formula	case	functional	interatomic distance d_Al–O from the defect Al, averaged over 4 adjacent O atoms [Å]	total spin magnetic moment [μ_B]
zinc(II) oxide	defect pair of an Al-for-Zn substitution and a Cu-for-Zn substitution, charge +1, Cs symmetry	r²SCAN	1.789	1